Relaxed structures from a DFT study of Zr at the coincidence interface of Rh(111) with β-Si3N4(0001)

They can include metastable forms and reference structures, such as a clean host or a free molecule. Learned potentials proposed many of the starting structures, and made any amorphous part.

A periodic cell (N96Rh124Si72Zr), relaxed in r2SCAN with the first 67 atoms held:
293
Lattice="13.4368 0 0 -6.7184 11.6366 0 0 0 22.7301" pbc="T T T"
Rh 10.272 2.327 1.402
Rh 6.217 4.758 1.366
Rh -0.51 6.887 1.366
Rh 3.595 9.337 1.402
Rh -5.709 11.634 1.366
Rh -0.433 11.614 1.402
Rh -0.466 2.345 1.535
Rh 4.921 2.306 1.535
Rh 8.904 4.659 1.485
Rh 2.261 6.991 1.535
Rh -1.768 9.264 1.485
Rh 6.298 9.356 1.485
Rh 11.728 0.051 1.618
Rh 7.529 2.377 1.618
Rh 0.896 9.215 1.618
Rh 3.647 0.031 1.661
Rh 8.957 0.002 1.681
Rh 2.267 2.318 1.717
Rh -1.8 4.586 1.661
Rh 0.871 4.637 1.717
Rh 3.578 4.687 1.717
Rh -3.114 6.835 1.651
Rh 4.869 7.025 1.661
Rh 7.474 7.039 1.651
Rh -4.362 9.404 1.651
N 11.208 1.064 20.898
N 2.041 1.397 20.892
N 6.912 1.42 20.898
N 4.489 4.951 20.892
N 0.186 5.294 20.892
N 8.804 5.269 20.897
N -2.246 8.872 20.897
N 6.876 9.138 20.897
N 2.033 9.158 20.898
Si 5.164 1.6 20.961
Si -1.199 2.488 20.961
Si 9.484 3.67 20.998
Si -1.53 5.523 21.014
Si 5.545 6.323 21.014
Si 2.751 7.554 20.961
Si 5.152 9.348 20.998
Si -1.201 10.26 20.998
Si -4.018 11.432 21.014
N -2.229 3.908 21.07
N 4.496 7.736 21.07
N -2.269 11.634 21.07
N 2.239 3.881 22.198
N 8.957 0.002 22.286
Si 10.708 0.246 22.33
Si 7.87 1.396 22.33
Si 1.521 2.25 22.301
N -0.155 2.424 22.279
N 4.697 2.535 22.279
Si 4.01 4.075 22.301
Si 1.185 5.318 22.301
N 2.175 6.682 22.279
N -4.48 7.76 22.282
Si 1.574 10 22.33
N 9.006 2.753 22.417
Si 8.342 6.039 22.371
N 6.59 6.101 22.415
N -1.86 6.539 22.415
Si -2.683 8.087 22.371
Si 7.775 9.152 22.371
N 4.597 10.22 22.417
N -0.169 10.305 22.417
N -4.733 10.638 22.415
Rh 6.278 1.546 3.687
Rh 11.611 1.562 3.683
Rh 8.921 6.196 3.748
Rh -3.109 8.527 3.745
Rh 2.243 8.567 3.696
Rh 7.601 8.579 3.745
Rh 0.876 1.541 3.755
Rh 3.622 1.566 3.818
Rh 8.948 1.577 3.791
Rh -0.477 3.851 3.826
Rh 4.945 3.891 3.763
Rh 7.596 3.899 3.805
Rh 10.291 3.87 3.805
Rh -1.788 6.204 3.792
Rh 0.872 6.239 3.754
Rh 6.246 6.212 3.79
Rh 3.553 6.255 3.818
Rh -0.46 8.532 3.806
Rh 4.902 8.557 3.789
Rh -4.481 10.889 3.783
Rh -1.78 10.881 3.795
Rh 0.877 10.867 3.791
Rh 3.583 10.87 3.795
Rh 6.279 10.875 3.799
Rh 2.233 3.892 3.868
Rh 2.214 0.809 5.944
Rh 7.607 0.808 5.947
Rh 8.946 7.776 5.877
Rh 2.209 10.099 5.95
Rh 4.938 10.102 5.947
Rh 4.936 0.815 5.975
Rh 10.294 0.783 5.952
Rh 12.967 0.804 5.96
Rh 0.869 3.121 6.004
Rh 3.579 3.103 6.004
Rh 6.264 3.11 5.982
Rh 8.954 3.134 5.989
Rh 11.632 3.096 5.99
Rh 4.911 5.431 5.953
Rh 7.593 5.446 5.963
Rh -0.437 5.458 5.953
Rh 2.242 5.454 5.988
Rh 10.285 5.452 5.965
Rh -1.793 7.77 5.969
Rh 0.891 7.786 5.982
Rh 3.548 7.792 5.98
Rh 6.26 7.782 5.956
Rh -5.829 10.112 5.958
Rh -3.15 10.1 5.953
Rh -0.492 10.116 5.96
Rh 0.86 0.027 8.117
Rh 8.932 0.019 8.128
Rh 3.54 0.052 8.087
Rh 6.236 0.076 8.132
Rh -1.76 4.691 8.097
Rh 6.261 4.655 8.138
Rh -3.189 7.028 8.13
Rh 4.897 6.977 8.094
Rh 7.637 7.029 8.118
Rh -4.499 9.286 8.123
Rh 3.547 9.325 8.134
Rh 4.934 11.617 8.141
Rh -0.438 2.339 8.248
Rh 10.316 2.329 8.154
Rh 2.219 2.351 8.167
Rh 7.634 2.395 8.188
Rh 0.889 4.69 8.156
Rh 3.576 4.679 8.173
Rh 8.979 4.693 8.179
Rh -0.438 7.028 8.151
Rh 6.244 9.291 8.175
Rh -1.849 9.36 8.164
Rh 0.811 9.375 8.186
Rh 4.899 2.375 8.271
Rh 2.227 6.985 8.256
Rh 6.32 6.237 10.17
Rh -1.851 6.275 10.189
Rh -4.534 10.826 10.169
Rh 8.979 1.61 10.332
Rh 2.213 3.909 10.299
Rh 10.461 3.866 10.287
Rh 4.804 8.429 10.309
Rh 3.556 10.899 10.261
Rh 0.797 11.032 10.349
Rh -1.877 11.053 10.281
Rh 11.649 1.447 10.355
Rh 6.336 1.737 10.382
Zr 2.01 8.699 10.419
Rh 6.225 10.812 10.388
Rh 0.929 1.468 10.517
Rh 3.537 1.736 10.533
Rh -0.328 3.779 10.475
Rh 4.966 3.982 10.488
Rh 7.674 3.977 10.499
Rh 0.751 6.187 10.483
Rh 8.978 6.224 10.462
Rh 7.606 8.531 10.469
Rh -3.238 8.573 10.481
Rh -0.63 8.585 10.458
Rh 3.41 6.153 10.554
N 2.102 1.341 12.277
Si 9.33 3.645 12.324
N 4.511 4.991 12.29
N 8.628 5.229 12.273
N 0.175 5.282 12.304
Si -1.545 5.534 12.312
Si 5.65 6.316 12.318
N -2.135 8.699 12.268
N 7.023 9.214 12.314
Si 5.331 9.462 12.328
Si -1.092 10.088 12.323
Si -4.009 11.336 12.312
N 6.808 1.248 12.372
N 11.249 1.188 12.39
Si 5.107 1.502 12.375
Si -1.175 2.556 12.371
N 11.095 3.93 12.379
N 4.67 7.802 12.423
N -2.226 11.461 12.384
Si 2.947 7.397 12.513
N 2.174 8.931 12.47
N 2.264 3.845 13.59
N 2.271 11.571 13.62
Si 10.727 0.208 13.672
Si 7.906 1.327 13.676
Si 1.579 2.25 13.676
Si 3.993 4.063 13.677
Si 1.211 5.231 13.704
Si 8.263 6.132 13.71
N -4.438 7.718 13.666
Si -2.701 7.899 13.703
Si 7.982 9.137 13.729
Si 1.616 9.936 13.726
N 4.768 10.262 13.747
N 4.68 2.449 13.761
N -0.154 2.486 13.77
N 8.891 2.786 13.753
N -2.01 6.321 13.783
N 6.549 6.31 13.793
N -0.137 10.106 13.763
N -4.455 10.549 13.788
N 2.314 6.578 13.87
N 11.216 1.017 15.165
N 2.028 1.393 15.151
N 6.959 1.381 15.167
Si 5.219 1.588 15.187
Si -1.183 2.429 15.184
Si 9.449 3.653 15.176
N 11.204 3.841 15.152
N 4.516 4.878 15.153
N 0.235 5.278 15.17
N 8.747 5.266 15.164
Si -1.516 5.451 15.197
Si 5.534 6.314 15.198
N 4.499 7.742 15.175
N -2.208 8.764 15.158
N 2.042 9.134 15.225
N 6.969 9.161 15.169
Si 5.221 9.357 15.178
Si -1.167 10.18 15.178
Si -3.956 11.428 15.196
N -2.204 11.612 15.154
Si 2.754 7.535 15.252
Si 10.72 0.173 16.598
Si 7.933 1.394 16.604
Si 1.544 2.248 16.593
N -0.207 2.423 16.621
N 4.731 2.446 16.617
N 8.952 2.83 16.629
N 2.255 3.858 16.582
Si 4.006 4.05 16.595
Si 1.211 5.272 16.613
Si 8.266 6.128 16.605
N -1.993 6.322 16.632
N 6.513 6.303 16.639
N -4.463 7.739 16.604
Si -2.715 7.93 16.604
Si 7.936 9.158 16.615
Si 1.544 10.011 16.627
N -0.207 10.181 16.635
N 4.735 10.209 16.622
N -4.473 10.591 16.638
N 2.255 11.616 16.6
N 2.24 6.698 16.669
N 11.221 1.015 18.043
N 2.009 1.396 18.043
N 6.951 1.426 18.047
N 4.51 4.895 18.039
N -2.215 8.777 18.047
Si 5.198 1.596 18.064
Si -1.192 2.449 18.06
Si 9.459 3.675 18.075
N -2.232 3.868 18.085
N 0.223 5.303 18.05
N 8.734 5.277 18.053
Si -1.527 5.48 18.089
Si 5.534 6.327 18.087
Si 2.742 7.557 18.09
N 4.491 7.747 18.095
N 2.011 9.16 18.07
N 6.948 9.184 18.052
Si 5.197 9.356 18.076
Si -1.194 10.209 18.076
Si -3.982 11.431 18.089
N -2.234 11.625 18.089
Si 10.711 0.18 19.481
Si 7.929 1.42 19.484
Si 1.527 2.263 19.475
N -0.222 2.446 19.495
N 4.713 2.454 19.491
N 8.966 2.839 19.526
N 2.244 3.873 19.49
Si 3.998 4.061 19.477
Si 1.205 5.295 19.484
Si 8.263 6.14 19.491
N 6.513 6.312 19.535
N -2.005 6.352 19.531
N 2.239 6.717 19.51
N -4.475 7.753 19.514
Si -2.728 7.955 19.492
Si 7.915 9.165 19.497
Si 1.525 10.031 19.489
N -0.223 10.216 19.527
N 4.704 10.209 19.521
N -4.498 10.594 19.536
N 2.243 11.635 19.512

A slab (N96Rh124Si72Zr), relaxed in r2SCAN with the first 67 atoms held:
293
Lattice="13.4368 0 0 -6.7184 11.6366 0 0 0 34" pbc="T T F"
N 11.208 1.063 15.329
N 2.041 1.396 15.323
N 6.912 1.42 15.329
N 4.489 4.951 15.323
N 0.187 5.293 15.323
N 8.804 5.268 15.328
N -2.246 8.872 15.328
N 6.876 9.137 15.328
N 2.033 9.157 15.329
Si 5.164 1.599 15.392
Si -1.199 2.487 15.392
Si 9.484 3.669 15.429
Si -1.53 5.523 15.445
Si 5.546 6.323 15.445
Si 2.751 7.554 15.392
Si 5.152 9.348 15.429
Si -1.201 10.26 15.429
Si -4.018 11.432 15.445
N -2.229 3.907 15.501
N 4.496 7.736 15.501
N -2.269 11.634 15.501
N 2.239 3.88 16.629
N 8.957 0.001 16.717
Si 1.521 2.249 16.732
N -0.155 2.424 16.71
N 4.697 2.535 16.71
Si 4.01 4.074 16.732
Si 1.185 5.317 16.732
N 2.175 6.682 16.71
N -4.48 7.759 16.713
Si 10.708 0.245 16.761
Si 7.87 1.396 16.761
N 9.006 2.753 16.848
Si 8.342 6.039 16.802
N 6.59 6.101 16.846
N -1.86 6.539 16.846
Si -2.683 8.087 16.802
Si 7.775 9.151 16.802
Si 1.574 9.999 16.761
N 4.597 10.22 16.848
N -0.169 10.304 16.848
N -4.733 10.638 16.846
Rh 6.217 4.757 18.527
Rh -0.51 6.887 18.527
Rh -5.709 11.633 18.527
Rh 10.272 2.327 18.563
Rh 8.904 4.658 18.646
Rh -1.767 9.263 18.646
Rh 3.595 9.336 18.563
Rh 6.298 9.356 18.646
Rh -0.433 11.614 18.563
Rh -0.466 2.344 18.696
Rh 4.921 2.306 18.696
Rh 2.261 6.99 18.696
Rh 3.647 0.03 18.823
Rh 8.957 0.001 18.842
Rh 11.728 0.05 18.779
Rh 7.529 2.376 18.779
Rh -1.799 4.586 18.823
Rh -3.114 6.835 18.813
Rh 4.869 7.025 18.823
Rh 7.474 7.038 18.813
Rh 0.896 9.214 18.779
Rh -4.362 9.404 18.813
Rh 2.267 2.317 18.878
Rh 0.871 4.637 18.878
Rh 3.578 4.686 18.878
N 4.478 -0.001 6.501
N -2.242 3.881 6.501
N 4.48 7.76 6.501
N 11.189 1.039 6.7
N 2.023 1.425 6.702
N 6.942 1.414 6.7
N 4.473 4.921 6.703
N 0.221 5.295 6.702
N 8.74 5.308 6.707
N -2.248 8.796 6.707
N 2.022 9.186 6.7
N 6.943 9.172 6.707
Si 5.361 1.446 6.943
Si 12.006 2.394 6.943
Si 2.786 7.801 6.943
Si 2.787 0.04 6.951
Si 9.504 3.922 6.95
Si -1.36 5.325 6.951
Si 5.29 6.274 6.951
Si 5.361 9.204 6.95
Si -1.43 10.15 6.95
N 8.957 0.001 8.095
Si 10.698 0.184 8.064
Si 7.929 1.417 8.064
Si 1.528 2.28 8.064
N 2.239 3.88 8.096
Si 3.98 4.064 8.064
Si 1.208 5.296 8.064
Si 8.245 6.16 8.071
N -4.48 7.759 8.103
Si -2.739 7.942 8.071
Si 7.928 9.175 8.071
Si 1.527 10.039 8.064
N 4.666 2.42 8.159
N -0.239 2.508 8.159
N 9.008 2.833 8.166
N -2.054 6.299 8.169
N 6.48 6.388 8.169
N 2.289 6.712 8.159
N 4.666 10.178 8.166
N -0.239 10.266 8.166
N -4.428 10.59 8.169
N 4.478 0.001 9.572
N 11.226 0.994 9.583
N 1.966 1.418 9.584
N 6.963 1.469 9.583
Si 5.214 1.614 9.627
Si -1.211 2.436 9.627
Si 9.432 3.711 9.636
N -2.241 3.88 9.572
N 4.508 4.875 9.584
N 0.243 5.348 9.584
N 8.684 5.297 9.59
Si -1.506 5.494 9.639
Si 5.509 6.316 9.639
Si 2.714 7.59 9.627
N 4.479 7.759 9.572
N -2.211 8.752 9.59
N 1.965 9.177 9.583
N 6.962 9.227 9.59
Si 5.214 9.372 9.636
Si -1.211 10.194 9.636
Si -4.005 11.467 9.639
N 8.957 0.001 11.034
Si 10.702 0.185 11.024
Si 7.925 1.42 11.024
Si 1.527 2.274 11.025
N 2.239 3.88 11.038
Si 3.985 4.066 11.025
Si 1.204 5.299 11.025
Si 8.246 6.154 11.033
N -4.48 7.759 11.044
Si -2.734 7.946 11.033
Si 7.923 9.177 11.033
Si 1.526 10.035 11.024
N -0.227 2.454 11.05
N 4.707 2.458 11.05
N 8.956 2.85 11.063
N -2.012 6.338 11.067
N 6.494 6.332 11.067
N 2.236 6.729 11.05
N -0.227 10.212 11.063
N 4.706 10.215 11.063
N -4.483 10.606 11.067
N 4.475 -0.001 12.518
N 11.214 1.024 12.472
N 1.995 1.408 12.473
N 6.943 1.444 12.472
Si 5.189 1.607 12.495
Si -1.205 2.461 12.495
Si 9.451 3.693 12.513
N -2.24 3.884 12.518
N 4.501 4.905 12.473
N 0.22 5.327 12.473
N 8.72 5.291 12.48
Si -1.53 5.494 12.521
Si 5.521 6.337 12.521
Si 2.732 7.572 12.495
N 4.481 7.757 12.518
N -2.224 8.787 12.48
N 1.996 9.172 12.472
N 6.939 9.199 12.48
Si 5.189 9.364 12.513
Si -1.205 10.22 12.513
Si -3.993 11.446 12.521
N 8.957 0.001 13.94
Si 10.705 0.185 13.911
Si 7.924 1.424 13.911
Si 1.523 2.269 13.908
N -0.227 2.453 13.924
N 4.707 2.458 13.924
N 2.239 3.88 13.928
Si 3.992 4.066 13.908
Si 1.202 5.306 13.908
Si 8.258 6.146 13.924
N 2.236 6.729 13.924
N -4.48 7.759 13.948
Si -2.733 7.96 13.924
Si 7.91 9.171 13.924
Si 1.523 10.032 13.911
N 8.962 2.843 13.956
N 6.509 6.319 13.964
N -2.009 6.358 13.964
N -0.225 10.221 13.956
N 4.698 10.213 13.956
N -4.502 10.599 13.964
Rh 6.268 1.533 20.836
Rh 11.633 1.556 20.835
Rh 2.252 8.538 20.835
Rh 0.891 1.524 20.922
Rh 4.948 3.885 20.921
Rh 0.876 6.218 20.921
Rh 8.921 6.186 20.915
Rh -3.104 8.508 20.914
Rh 7.617 8.569 20.914
Rh 3.629 1.541 20.98
Rh 8.954 1.555 20.96
Rh -0.479 3.838 20.98
Rh 2.239 3.873 21.035
Rh 7.6 3.887 20.97
Rh 10.285 3.852 20.958
Rh -1.786 6.184 20.964
Rh 3.565 6.248 20.98
Rh 6.251 6.204 20.965
Rh -0.452 8.511 20.97
Rh 4.917 8.556 20.954
Rh -4.468 10.873 20.964
Rh -1.766 10.854 20.958
Rh 0.889 10.851 20.96
Rh 3.591 10.857 20.963
Rh 6.288 10.863 20.972
Rh -0.439 0.77 23.143
Rh 2.243 0.776 23.143
Rh 4.939 0.771 23.148
Rh 7.605 0.779 23.117
Rh 10.313 0.772 23.117
Rh 6.267 3.104 23.142
Rh -0.446 5.419 23.143
Rh 4.919 5.426 23.143
Rh 10.289 5.413 23.135
Rh 0.888 7.747 23.142
Rh 3.576 7.766 23.148
Rh 6.266 7.768 23.133
Rh 8.957 7.751 23.094
Rh -3.121 10.074 23.135
Rh 2.234 10.069 23.119
Rh 0.884 3.098 23.167
Rh 3.587 3.089 23.168
Rh 8.948 3.092 23.161
Rh 11.637 3.084 23.151
Rh 2.244 5.437 23.166
Rh 7.596 5.431 23.156
Rh -1.79 7.735 23.157
Rh -5.809 10.091 23.159
Rh -0.441 10.074 23.16
Rh 4.928 10.09 23.162
Rh 11.672 -0.001 25.349
Rh -0.453 2.32 25.317
Rh 2.24 2.327 25.34
Rh 4.928 2.317 25.316
Rh 7.594 2.338 25.347
Rh 10.311 2.34 25.328
Rh 0.9 4.644 25.337
Rh 3.574 4.647 25.335
Rh -1.78 4.671 25.327
Rh 6.251 4.67 25.328
Rh 8.954 4.651 25.324
Rh -0.46 6.95 25.329
Rh -3.148 6.975 25.304
Rh 2.241 6.98 25.315
Rh 4.942 6.954 25.327
Rh 7.619 6.987 25.303
Rh -4.473 9.293 25.306
Rh -1.794 9.3 25.326
Rh 0.885 9.28 25.347
Rh 3.598 9.285 25.328
Rh 6.275 9.304 25.326
Rh -5.794 11.635 25.328
Rh -3.165 11.628 25.327
Rh -0.475 11.629 25.329
Zr 2.238 11.63 25.406
Rh 3.584 1.546 27.482
Rh 6.278 1.541 27.489
Rh 11.632 1.549 27.489
Rh 0.896 1.55 27.479
Rh -0.452 3.877 27.484
Rh 2.239 3.878 27.497
Rh 4.923 3.878 27.478
Rh 7.602 3.896 27.487
Rh 10.308 3.895 27.484
Rh -1.796 6.208 27.477
Rh 0.895 6.203 27.477
Rh 3.586 6.206 27.482
Rh 6.278 6.205 27.477
Rh 8.956 6.205 27.469
Rh -3.141 8.527 27.471
Rh -0.461 8.511 27.489
Rh 2.243 8.545 27.484
Rh 4.939 8.514 27.485
Rh 7.618 8.526 27.472
Rh -4.483 10.854 27.479
Rh -1.815 10.855 27.485
Rh 6.294 10.857 27.488
Rh 8.955 1.582 27.553
Rh 0.862 10.839 27.555
Rh 3.617 10.842 27.556

A slab (N96Rh124Si72Zr), relaxed in r2SCAN with the first 67 atoms held:
293
Lattice="13.4368 0 0 -6.7184 11.6366 0 0 0 34" pbc="T T F"
N 11.208 1.063 15.329
N 2.041 1.396 15.323
N 6.912 1.42 15.329
N 4.489 4.951 15.323
N 0.187 5.293 15.323
N 8.804 5.268 15.328
N -2.246 8.872 15.328
N 6.876 9.137 15.328
N 2.033 9.157 15.329
Si 5.164 1.599 15.392
Si -1.199 2.487 15.392
Si 9.484 3.669 15.429
Si -1.53 5.523 15.445
Si 5.546 6.323 15.445
Si 2.751 7.554 15.392
Si 5.152 9.348 15.429
Si -1.201 10.26 15.429
Si -4.018 11.432 15.445
N -2.229 3.907 15.501
N 4.496 7.736 15.501
N -2.269 11.634 15.501
N 2.239 3.88 16.629
N 8.957 0.001 16.717
Si 1.521 2.249 16.732
N -0.155 2.424 16.71
N 4.697 2.535 16.71
Si 4.01 4.074 16.732
Si 1.185 5.317 16.732
N 2.175 6.682 16.71
N -4.48 7.759 16.713
Si 10.708 0.245 16.761
Si 7.87 1.396 16.761
N 9.006 2.753 16.848
Si 8.342 6.039 16.802
N 6.59 6.101 16.846
N -1.86 6.539 16.846
Si -2.683 8.087 16.802
Si 7.775 9.151 16.802
Si 1.574 9.999 16.761
N 4.597 10.22 16.848
N -0.169 10.304 16.848
N -4.733 10.638 16.846
Rh 6.217 4.757 18.527
Rh -0.51 6.887 18.527
Rh -5.709 11.633 18.527
Rh 10.272 2.327 18.563
Rh 8.904 4.658 18.646
Rh -1.767 9.263 18.646
Rh 3.595 9.336 18.563
Rh 6.298 9.356 18.646
Rh -0.433 11.614 18.563
Rh -0.466 2.344 18.696
Rh 4.921 2.306 18.696
Rh 2.261 6.99 18.696
Rh 3.647 0.03 18.823
Rh 8.957 0.001 18.842
Rh 11.728 0.05 18.779
Rh 7.529 2.376 18.779
Rh -1.799 4.586 18.823
Rh -3.114 6.835 18.813
Rh 4.869 7.025 18.823
Rh 7.474 7.038 18.813
Rh 0.896 9.214 18.779
Rh -4.362 9.404 18.813
Rh 2.267 2.317 18.878
Rh 0.871 4.637 18.878
Rh 3.578 4.686 18.878
N 4.478 -0.001 6.501
N -2.242 3.881 6.501
N 4.48 7.76 6.501
N 11.188 1.039 6.701
N 2.023 1.425 6.703
N 6.942 1.414 6.701
N 4.473 4.921 6.703
N 0.22 5.294 6.703
N 8.74 5.308 6.707
N -2.248 8.796 6.707
N 2.022 9.186 6.701
N 6.943 9.172 6.707
Si 5.361 1.446 6.943
Si 12.006 2.394 6.943
Si 9.504 3.922 6.95
Si 2.786 7.801 6.943
Si 5.361 9.204 6.95
Si -1.43 10.15 6.95
Si 2.787 0.04 6.951
Si -1.36 5.325 6.951
Si 5.29 6.274 6.951
N 8.957 0.001 8.096
Si 10.698 0.184 8.064
Si 7.929 1.417 8.064
Si 1.528 2.28 8.064
N 2.239 3.88 8.097
Si 3.98 4.064 8.065
Si 1.209 5.296 8.064
Si 8.245 6.16 8.071
N -4.48 7.759 8.104
Si -2.739 7.942 8.071
Si 7.929 9.175 8.071
Si 1.527 10.039 8.064
N 4.666 2.42 8.159
N -0.239 2.508 8.159
N 9.008 2.833 8.166
N -2.054 6.299 8.169
N 6.48 6.388 8.169
N 2.29 6.712 8.159
N 4.666 10.178 8.166
N -0.239 10.266 8.166
N -4.428 10.59 8.169
N 4.478 0.001 9.572
N 11.226 0.994 9.583
N 1.965 1.417 9.584
N 6.963 1.47 9.583
Si 5.214 1.614 9.627
Si -1.211 2.437 9.627
Si 9.432 3.71 9.636
N -2.241 3.88 9.572
N 4.508 4.874 9.584
N 0.243 5.348 9.584
N 8.683 5.297 9.59
Si -1.506 5.494 9.639
Si 5.509 6.316 9.639
Si 2.714 7.59 9.627
N 4.479 7.759 9.572
N -2.21 8.752 9.59
N 1.964 9.177 9.583
N 6.962 9.227 9.59
Si 5.214 9.372 9.636
Si -1.211 10.194 9.636
Si -4.005 11.467 9.639
N 8.957 0.001 11.035
Si 10.702 0.186 11.024
Si 7.925 1.42 11.024
Si 1.527 2.274 11.025
N 2.239 3.88 11.037
Si 3.985 4.066 11.025
Si 1.204 5.299 11.025
Si 8.246 6.154 11.033
N -4.48 7.759 11.044
Si -2.735 7.946 11.033
Si 7.923 9.177 11.033
Si 1.526 10.034 11.024
N -0.227 2.454 11.05
N 4.706 2.457 11.05
N 8.956 2.849 11.063
N -2.013 6.338 11.067
N 6.493 6.333 11.067
N 2.237 6.728 11.05
N -0.228 10.213 11.064
N 4.706 10.214 11.063
N -4.483 10.606 11.067
N 4.475 -0.001 12.518
N 11.214 1.024 12.472
N 1.995 1.408 12.472
N 6.943 1.444 12.472
Si 5.189 1.607 12.495
Si -1.205 2.462 12.495
Si 9.451 3.693 12.513
N -2.24 3.884 12.518
N 4.502 4.904 12.472
N 0.22 5.328 12.472
N 8.719 5.291 12.48
Si -1.53 5.494 12.52
Si 5.521 6.337 12.52
Si 2.732 7.572 12.495
N 4.481 7.757 12.518
N -2.223 8.787 12.48
N 1.996 9.172 12.472
N 6.939 9.199 12.48
Si 5.189 9.364 12.513
Si -1.205 10.22 12.513
Si -3.993 11.446 12.521
N 8.957 0.001 13.94
Si 10.706 0.185 13.911
Si 7.924 1.424 13.911
Si 1.523 2.269 13.908
N -0.227 2.453 13.924
N 4.707 2.458 13.924
N 2.239 3.88 13.927
Si 3.992 4.066 13.908
Si 1.202 5.305 13.908
Si 8.258 6.146 13.924
N 2.236 6.729 13.924
N -4.48 7.759 13.948
Si -2.733 7.96 13.924
Si 7.91 9.171 13.924
Si 1.524 10.032 13.911
N 8.962 2.843 13.956
N 6.509 6.32 13.964
N -2.008 6.358 13.964
N -0.225 10.221 13.956
N 4.698 10.213 13.956
N -4.502 10.599 13.964
Rh 11.617 1.544 20.847
Rh 0.888 1.524 20.921
Rh 6.287 1.525 20.852
Rh 4.949 3.886 20.919
Rh 10.283 3.853 20.949
Rh 0.875 6.218 20.921
Rh 8.92 6.186 20.914
Rh -3.104 8.508 20.912
Rh 2.25 8.558 20.851
Rh 4.915 8.555 20.947
Rh 7.616 8.568 20.913
Rh 3.632 1.538 20.974
Rh 8.948 1.553 20.96
Rh -0.481 3.837 20.977
Rh 2.24 3.873 21.03
Rh 7.598 3.889 20.963
Rh -1.788 6.185 20.96
Rh 3.566 6.25 20.978
Rh 6.251 6.205 20.964
Rh -0.456 8.512 20.965
Rh 0.889 10.848 20.971
Rh -4.468 10.87 20.962
Rh -1.764 10.851 20.954
Rh 3.588 10.854 20.961
Rh 6.292 10.859 20.964
Rh -0.442 0.77 23.127
Rh 2.241 0.773 23.142
Rh 4.934 0.777 23.117
Rh 7.615 0.768 23.147
Rh 10.316 0.773 23.101
Rh 6.268 3.099 23.136
Rh 8.944 3.098 23.147
Rh 11.636 3.085 23.139
Rh -0.451 5.418 23.143
Rh 4.92 5.428 23.147
Rh 10.288 5.415 23.13
Rh 0.891 7.737 23.111
Rh 3.569 7.771 23.143
Rh 6.267 7.769 23.129
Rh 8.958 7.753 23.092
Rh -3.117 10.075 23.134
Rh 2.229 10.081 23.148
Rh 4.93 10.085 23.148
Rh 0.885 3.099 23.162
Rh 3.584 3.091 23.162
Rh 2.243 5.431 23.16
Rh 7.595 5.433 23.152
Rh -1.788 7.737 23.155
Rh -5.808 10.091 23.151
Rh -0.445 10.07 23.165
Rh 0.889 0.003 25.31
Rh 11.638 0.004 25.311
Rh -0.462 2.316 25.309
Rh 2.242 2.319 25.334
Rh 4.927 2.311 25.3
Rh 7.609 2.302 25.346
Rh 10.297 2.311 25.293
Rh -1.796 4.64 25.314
Rh 0.893 4.65 25.334
Rh 3.575 4.647 25.326
Rh 6.265 4.639 25.321
Rh 8.954 4.644 25.317
Rh -3.143 6.972 25.295
Rh -0.438 6.974 25.313
Rh 2.233 6.984 25.3
Rh 4.921 6.983 25.32
Rh 7.613 6.984 25.296
Rh -4.472 9.3 25.297
Rh -1.783 9.304 25.34
Rh 3.572 9.314 25.325
Rh 6.269 9.306 25.317
Rh -3.13 11.633 25.313
Rh 0.898 9.314 25.381
Rh -0.441 11.623 25.356
Rh 2.23 11.624 25.365
Rh 3.589 1.54 27.473
Rh 11.634 1.547 27.465
Rh 0.893 1.554 27.468
Rh 6.257 1.591 27.489
Rh 8.966 1.593 27.488
Rh -0.45 3.87 27.475
Rh 2.231 3.873 27.486
Rh 4.905 3.902 27.48
Rh 7.61 3.881 27.481
Rh 10.318 3.904 27.479
Rh -1.81 6.175 27.464
Rh 0.894 6.212 27.467
Rh 3.599 6.177 27.483
Rh 6.278 6.204 27.456
Rh 8.946 6.208 27.456
Rh -3.146 8.523 27.465
Rh -0.495 8.495 27.498
Rh 2.286 8.499 27.492
Rh 4.932 8.526 27.479
Rh 7.615 8.52 27.458
Rh -1.848 10.836 27.491
Rh 3.634 10.84 27.488
Rh -4.523 10.86 27.465
Rh 6.308 10.861 27.48
Zr 0.897 10.855 27.697
